the reaction Ru(Me-amd)2(CO)2* + H* → Ru(Me-amd)(CO)2* + HMe-amd* on Ru(0001) (HMe-amd: N,N'-dimethylacetamidine, Me-amd: N,N'-dimethylacetamidinate) was studied in harmonic transition-state theory on rev-vdW-DF2 (remark: this method missed its lab check on barriers; the saddle is only one stage's, and another may be higher; DFT didn't follow the whole path), where its log10 of the forward rate constant in s⁻¹ (200 °C, per site at unit coverages) equals 6.2, its log10 of the forward rate constant in s⁻¹ (300 °C, per site at unit coverages) equals 7.6, its log10 of the forward rate constant in s⁻¹ (400 °C, per site at unit coverages) equals 8.6 and its log10 of the backward rate constant in s⁻¹ (300 °C, per site at unit coverages) equals -2.0.